Computed values

## strontium aluminum tantalum oxide (Sr4AlTaO8) in C2/m, N incorporated on the O sublattice (N_O) (next to 1 Ta), 6.25% N substitution
PBEsol results
computed maximum gap around the Fermi energy: 2.339 eV
computed energy gap between occupied and unoccupied states: 0.588 eV

## hafnium zirconium titanium sulfide (Hf2ZrTiS8) in P2/m, 2D sheet, 2 ML
r2SCAN+D3(BJ) results
hole eff. mass (directional harmonic avg.): 0.252 m_e

## PbFCl in Pmmn, neutral F self-interstitial (F_i), biaxial ε∥ = -2% on (100), 24 atoms/cell
LDA results
cell spin magnetic moment: 1 μ_B
largest local spin magnetic moment μ_spin: 0.288 μ_B

## scandium indium gallium nitride (ScInGaN3) in P3m1
PBEsol results
lattice constant a: 3.164 angstrom
c-axis length: 7.633 angstrom

## ordered AlSe0.75S0.25 in P3m1, Cl incorporated on the S sublattice (Cl_S), substituted fraction x = 1/4
HSE03 results
computed maximum gap around the Fermi energy: 0.711 eV
computed energy gap between occupied and unoccupied states: 0.000 eV

## hexagonal Ta5Si3 in P63/mcm, neutral C interstitial, 32-atom cell
PBE results
DOS near EF (about ±0.4 eV): 0.462 states/eV per atom

## zirconium molybdenum nitride (ZrMoN2) in P-6m2, (11-20) face, t_film = 7.3 Å
LDA results
DOS near EF (about ±0.2 eV): 0.613 states/eV per atom

## titanium niobium silicide (TiNbSi2) in Immm
vdW-DF2 results
remark: doubtful: it includes the strain energy of another functional's geometry
enthalpy of formation: -0.12 eV/atom